We ran r²SCAN on AgF6Fr2 [I4/mmm, No. 139] and found that its minimum Ag–F interatomic distance is 1.90 Å and its minimum Fr–F interatomic distance is 3.26 Å. When Rb3SmTb2S6 [C2/m] is calculated with r2SCAN+rVV10, the minimum Tb–S interatomic distance is 2.78 Å, the minimum Sm–S interatomic distance is 2.81 Å and the minimum Rb–S interatomic distance is 3.29 Å. When HoSe2 [P4/nmm, No. 129] is calculated with r²SCAN, the d_NN(Se–Se) is 2.86 Å and the minimum Ho–Se interatomic distance is 2.94 Å. We ran r2SCAN+rVV10 on C16H6S6 [P2_1/c, No. 14] and found that its minimum C–H interatomic distance is 1.08 Å, its d_NN(C–C) is 1.37 Å and its minimum C–S interatomic distance is 1.72 Å. When Sn4Sr3Zn2 [C2/m, No. 12] is calculated with r²SCAN, the minimum Zn–Sn interatomic distance is 2.73 Å, the minimum Sr–Zn interatomic distance is 3.28 Å and the minimum Sr–Sn interatomic distance is 3.39 Å. When HfZr2TiN [P4/mmm] is calculated with r²SCAN, the minimum Hf–N interatomic distance is 2.20 Å, the minimum Zr–N interatomic distance is 2.27 Å and the minimum Zr–Ti interatomic distance is 3.16 Å. When KTl2MgF5 [Immm] is calculated with r²SCAN, the minimum Mg–F interatomic distance is 1.94 Å, the minimum Tl–F interatomic distance is 2.74 Å and the minimum K–F interatomic distance is 2.90 Å. We ran r²SCAN on ordered SnAs0.75P0.25 [P4/mmm, No. 123] and found that its minimum Sn–P interatomic distance is 2.78 Å and its minimum Sn–As interatomic distance is 2.84 Å. When CuIrO6Ta [Pc, No. 7] is calculated with r2SCAN+U, the minimum Ir–O interatomic distance is 1.88 Å, the minimum Ta–O interatomic distance is 1.93 Å and the minimum Cu–O interatomic distance is 1.98 Å. When Ac6O12Re [R-3, No. 148] is calculated with r²SCAN, the minimum Re–O interatomic distance is 1.95 Å and the minimum Ac–O interatomic distance is 2.42 Å. We ran r2SCAN+rVV10 on C16H15N3S2 [P-1, No. 2] and found that its minimum H–N interatomic distance is 1.05 Å, its minimum C–H interatomic distance is 1.08 Å, its minimum C–N interatomic distance is 1.30 Å, its d_NN(C–C) is 1.35 Å and its minimum C–S interatomic distance is 1.66 Å. We ran r²SCAN on BaH6LaNa [P3, No. 143] and found that its minimum La–H interatomic distance is 2.37 Å, its minimum Na–H interatomic distance is 2.40 Å and its minimum Ba–H interatomic distance is 2.68 Å. When LuRbSe2 [P6_3/mmc, No. 194] is calculated with r2SCAN+rVV10, the minimum Lu–Se interatomic distance is 2.82 Å and the minimum Rb–Se interatomic distance is 3.38 Å. We ran r2SCAN+rVV10 on CeHgK2S4 [P2/m, No. 10] and found that its minimum Hg–S interatomic distance is 2.71 Å, its minimum Ce–S interatomic distance is 2.73 Å and its minimum K–S interatomic distance is 3.05 Å. We ran r²SCAN on GaO6TeTl [P-31c, No. 163] and found that its minimum Te–O interatomic distance is 1.93 Å, its minimum Ga–O interatomic distance is 1.97 Å and its minimum Tl–O interatomic distance is 2.28 Å. When Mg8PtAu2 [C2/m] is calculated with r²SCAN, the minimum Mg–Pt interatomic distance is 2.66 Å and the minimum Mg–Au interatomic distance is 2.74 Å. We ran r²SCAN on Ag4MgSb [C2/m, No. 12] and found that its d_NN(Ag–Ag) is 2.91 Å, its minimum Mg–Ag interatomic distance is 2.94 Å and its minimum Ag–Sb interatomic distance is 3.00 Å. We ran r²SCAN on Ce3AuS6 [Cmc21] and found that its minimum Au–S interatomic distance is 2.42 Å and its minimum Ce–S interatomic distance is 2.73 Å. We ran r²SCAN on Cu3O4 [Ibam] and found that its minimum Cu–O interatomic distance is 1.87 Å. We ran r²SCAN on EuGa [C2/m] and found that its d_NN(Ga–Ga) is 2.62 Å and its minimum Eu–Ga interatomic distance is 3.13 Å. We ran r²SCAN on PdSbU [P6_3/mmc, No. 194] and found that its minimum Pd–Sb interatomic distance is 2.67 Å and its minimum U–Pd interatomic distance is 3.29 Å. When Cd2Cs3F9Na [P-3m1, No. 164] is calculated with r²SCAN, the minimum Cd–F interatomic distance is 2.15 Å, the minimum Na–F interatomic distance is 2.31 Å and the minimum Cs–F interatomic distance is 3.11 Å. We ran r2SCAN+U on MnO7P2Zn [P2_1/c, No. 14] and found that its minimum P–O interatomic distance is 1.50 Å, its minimum Zn–O interatomic distance is 1.95 Å and its minimum Mn–O interatomic distance is 2.11 Å. We ran r²SCAN on Au3MnZn5 [P6_3/mcm, No. 193] and found that its minimum Au–Zn interatomic distance is 2.56 Å, its d_NN(Mn–Mn) is 2.73 Å and its d_NN(Zn–Zn) is 2.73 Å. When Ga2RhSr [Cmcm, No. 63] is calculated with r²SCAN, the minimum Rh–Ga interatomic distance is 2.55 Å and the minimum Sr–Rh interatomic distance is 3.02 Å. We ran r²SCAN on GeS3Te2Y6 [C2/m, No. 12] and found that its minimum Y–S interatomic distance is 2.75 Å, its minimum Y–Ge interatomic distance is 2.86 Å and its minimum Y–Te interatomic distance is 3.08 Å. We ran r²SCAN on CrIr4Ru [C2/m, No. 12] and found that its d_NN(Ir–Ir) is 2.67 Å, its minimum Cr–Ru interatomic distance is 2.69 Å and its minimum Ru–Ir interatomic distance is 2.69 Å. When NaCa2PbCl8 [P2/m] is calculated with r2SCAN+rVV10, the minimum Ca–Cl interatomic distance is 2.68 Å, the minimum Pb–Cl interatomic distance is 2.69 Å and the minimum Na–Cl interatomic distance is 2.73 Å. We ran r2SCAN+rVV10 on Ba3Au2Bi4 [C2/m] and found that its minimum Au–Bi interatomic distance is 2.79 Å and its minimum Ba–Au interatomic distance is 3.46 Å. When CuZnP4O12 [C2/c] is calculated with r2SCAN+U, the minimum P–O interatomic distance is 1.47 Å, the minimum Cu–O interatomic distance is 1.96 Å and the minimum Zn–O interatomic distance is 1.98 Å. When F12FrHg3Na4 [Im-3, No. 204] is calculated with r²SCAN, the minimum Hg–F interatomic distance is 2.16 Å, the minimum Na–F interatomic distance is 2.27 Å and the minimum Fr–F interatomic distance is 3.15 Å. We ran r²SCAN on Ni2Y2Zn15 [R-3m, No. 166] and found that its d_NN(Zn–Zn) is 2.49 Å, its d_NN(Ni–Ni) is 2.61 Å and its minimum Y–Ni interatomic distance is 2.98 Å.